Formula	Case	Theory	Remark	Segregation energy from the film's middle (negative if favorable) [eV per Ti]
a free-standing (001) film of 6 cation layers cut from monoclinic (P21/c) ZrO2	2×1 cell, bare, doped with 1 Ti for Zr per 54 Å² cell, dopants in the outermost cation layer	LDA on r²SCAN+rVV10 geometries	the same calculation in r2SCAN+rVV10 missed its lab check	-0.898